DFT results

TlBe2PuF8 in P-1 | r²SCAN+U | E_form: -3.4 eV/atom
intermetallic SrAg6Al2 in P4/mmm, no. 123 | r²SCAN | E_form: -0.1 eV/atom
N3OSc4 in Pm-3m, no. 221 | r²SCAN | E_form: -2.5 eV/atom
vacancy-ordered double perovskite Rb2TeBr6 in Fm-3m | r²SCAN+rVV10 | E_form: -1.2 eV/atom
NiPtCuGa in F-43m | r²SCAN | E_form: -0.4 eV/atom
titanium tantalum germanide (Ti3Ta3Ge4) in Amm2, no. 38 | r²SCAN | E_form: -0.6 eV/atom
Ba2Pb2YCu3O8 in P2221 | r²SCAN | E_form: -1.9 eV/atom
intermetallic Nb3Mn in Fm-3m, no. 225 | r²SCAN | E_form: 0.1 eV/atom
intermetallic V2Mo2Al3 in R-3m, no. 166 | r²SCAN | E_form: -0.2 eV/atom
K2GaP2 in P21/c | r²SCAN+rVV10 | E_form: -0.6 eV/atom
rubidium cadmium scandium selenide (RbCdScSe3) in P21/m, no. 11 | r²SCAN+rVV10 | E_form: -1.4 eV/atom
intermetallic LaCuGa2Al4 in P4/mmm, no. 123 | r²SCAN | E_form: -0.4 eV/atom